{"compound": "BiAg₂SbO₄", "space_group": "C2", "system": "on the lattice of K2BiSbO4", "method": "RS-DDH", "calculated lowest direct band-gap energy E_dir [eV]": 2.600}